{"compound": "CF2 on partially silylated alpha-cristobalite SiO2(101) with 2.4 OSiMe3 and 2.4 OH per nm²", "system": "not dissociated, surface concentration 0.61E14 cm-2", "method": "rev-vdW-DF2//r2SCAN+rVV10", "remark": "not checked against measurements; one of several forms of this termination; at best metastable, as a reacted form is lower in r2SCAN+rVV10", "ΔE_ads (negative means binding) [eV]": -0.35}
{"compound": "hexafluorobutadiene adsorbed on Si(100)-(2×1), with one H on each dimer atom", "system": "not dissociated, surface concentration 0.85E14 cm-2", "method": "HSE06-D3//r2SCAN+rVV10", "remark": "not checked against measurements; at best metastable, as a reacted form is lower in r2SCAN+rVV10", "ΔE_ads (negative means binding) [eV]": -0.30}